First-principles data

| compound | space group | system | method | remark | specific surface energy [J/m²] | measured |
|---|---|---|---|---|---|---|
| LaNaOSe | R3m, No. 160 | (112̄0) slab, 12.0 Å thick | MACE-MPA-0 (machine-learned potential) | - | 0.46 | - |
| Ti2NiSn | Ama2 | (100) surface, 6.8 Å film | PW91 | doubtful: it includes the strain energy of another functional's geometry | 1.38 | - |
| epsilon-Lu₂S₃ | - | (0001) slab, 9.0 Å thick | DFT-PBEsol | - | 0.24 | - |
| zincblende NbN | - | (110) slab, 10.1 Å thick | DFT-r2SCAN | - | 0.99 | - |
| Cd2ZnS2Se | Imm2 | (010) surface, 18.2 Å film | Stillinger-Weber (force field) | - | 0.93 | - |
| NiSi₂ | Fm3̄m, No. 225 | (111) slab, 15.7 Å thick | DFT-PBE | - | 0.99 | - |
| AlAuTe₂ | R3m, No. 160 | (112̄0) slab, 4.5 Å thick | DFT-PBEsol | - | 0.08 | - |
| PtSeTe | P3m1, No. 156 | (112̄0) slab, 3.9 Å thick | DFT-PBE | - | 0.47 | - |
| chalcopyrite CdGeAs₂ | - | (110) slab, 4.2 Å thick | DFT-PBEsol | - | 0.49 | - |
| SnPbSTe | R3m, No. 160 | (112̄0) slab, 6.6 Å thick | PET-OMAD-S (machine-learned potential) | - | 0.49 | - |
| SnHfO₄ | Cmmm, No. 65 | (100) slab, 6.8 Å thick | MACE-MPA-0 (machine-learned potential) | - | 0.76 | - |
| MgO | - | (110) slab, 4.5 Å thick | DFT-PBE | doubtful: it includes the strain energy of another functional's geometry | 2.27 | MgO (Fm-3m): mean surface energy = 1 J/m² (298 K) |
| AlIn₂As₃ | I4̄m2, No. 119 | (100) slab, 8.5 Å thick | PET-MAD-S 1.6 (machine-learned potential) | - | 0.64 | - |
| Ta₂O₅ | Cmmm, No. 65 | (010) slab, 19.7 Å thick | PET-OMat-S (machine-learned potential) | - | 0.63 | - |
| Ta2NbC3 | Immm | (001) surface, 14.2 Å film | DFT-PBE | doubtful: it includes the strain energy of another functional's geometry | 3.33 | - |
| Sn₂AuPd | P3̄m1, No. 164 | (101̄0) slab, 11.0 Å thick | DFT-PBE | - | 0.68 | - |
| TiTaSi4 | Amm2 | (010) surface, 7.1 Å film | BLYP | doubtful: it includes the strain energy of another functional's geometry | 1.17 | - |
| W | - | (110) slab, 6.8 Å thick | DFT-PBE | - | 3.34 | W (Im-3m): mean surface energy = 2.9 J/m² (crystal-vapor) |
| α-cristobalite SiO₂ | - | (001) slab, 15.8 Å thick | BKS (force field) | - | 3.12 | SiO2 (amorphous): mean surface energy = 0.259 J/m² (296 K, surface in air, HF solution calorimetry) |
| Ga2S3 | R-3 | (11-20) surface, 12.4 Å film | PET-OMat-S (machine-learned potential) | doubtful: the cells may differ in a second way, such as a distortion that only some of them made, so their differences needn't come from the stated change | -0.33 | - |
| MoPt2-type VPt2 | Immm | (010) surface, 7.6 Å film | MEAM (force field) | - | 2.70 | - |
| ZnSiN2 | R3m | (11-20) surface, 6.1 Å film | PET-OMAD-S+D3(BJ) (machine-learned potential) | - | 1.66 | - |
| NbLiS₃ | R3̄, No. 148 | (112̄0) slab, 9.2 Å thick | SevenNet-l3i5 (machine-learned potential) | - | 0.19 | - |
| niccolite (NiAs) | - | (101̄0) slab, 12.5 Å thick | DFT-PBEsol | - | 1.02 | - |